* Cs2SrZnBi2 (P-4m2): HSE12 electron effective mass 0.10 m_e
* B5NAs4 (Imm2): r2SCAN electron effective mass 0.35 m_e
* ordered Sn0.25Ge0.5Si0.25O2 (Cmmm): PBEsol electron effective mass 0.25 m_e
* SrGaSb (P3m1): r2SCAN electron effective mass 0.28 m_e
* Cs2LaBiS4 (P2/m): r2SCAN electron effective mass 0.41 m_e
* ordered Cd0.4Zn0.6S0.8Se0.2 (I-4m2): PBEsol electron effective mass 0.13 m_e
* calcium nitride fluoride (Ca2NF) (Fd-3m): r²SCAN+D3(BJ)-ATM electron effective mass 0.48 m_e
* SrCaCdAsSb (Cmc21): MS1 electron effective mass 0.13 m_e
* ordered KLiTe0.5Se0.5 (Pmc2_1): PBEsol electron effective mass 0.25 m_e
* CsPbBiI6 (P312): PBEsol electron effective mass 0.57 m_e
* CaGaAlS4 (Cmcm): mTASK electron effective mass 0.51 m_e
* MgPbF6 (Fm-3m): r2SCAN electron effective mass 0.65 m_e
* ordered AuBr0.5I0.5 (P-42_1m): r²SCAN-L (remark: doubtful) electron effective mass 0.57 m_e
* GaRhF6 (R-3): WC electron effective mass 2.81 m_e
* ordered CdSe0.25S0.5Te0.25 (Pm): TM electron effective mass 0.11 m_e
* KNaO (Cmce): PBEsol electron effective mass 0.36 m_e
* In2GaAl3Sb6 (C222): PBEsol (remark: doubtful) electron effective mass 0.04 m_e
* ZnAl2Se3Te (P1): r2SCAN electron effective mass 0.22 m_e
* Pb2SrS3 (P-3m1): GLLB-SC electron effective mass 0.30 m_e
* ordered Cs2CaTe1.5S0.5 (Cm): r2SCAN electron effective mass 0.32 m_e
* MgSiO3 (P21/m): LDA electron effective mass 0.45 m_e
* ordered Cs0.25K0.25Rb0.5BrF (Amm2): GAM electron effective mass 1.15 m_e
* LaAlOTe2 (Pca2_1): PBEsol electron effective mass 0.48 m_e
* Ba2Ga2O5 (Imma): r2SCAN electron effective mass 0.24 m_e
* Ba3SiSe5 (I4/mcm): r2SCAN electron effective mass 0.51 m_e
* Mg2Zn2S3Te (Amm2): optB86b-vdW electron effective mass 0.19 m_e
* TaRuBi (F-43m): LDA electron effective mass 0.17 m_e
* Cd4MgBeS2Se4 (Cm): r2SCAN electron effective mass 0.16 m_e
* Rb2PbZn2S4 (C2/m): PBEsol electron effective mass 0.48 m_e
* PbCdTe2 (Pmc2_1): PBEsol electron effective mass 0.43 m_e
* silver tetrachlorogallate (AgGaCl4) (I-4): LDA (remark: doubtful: it relaxed to a cell whose proportions differ from the given one's by over 8%) electron effective mass 0.41 m_e
* CsRbPtH2 (R3m): EV93 electron effective mass 0.72 m_e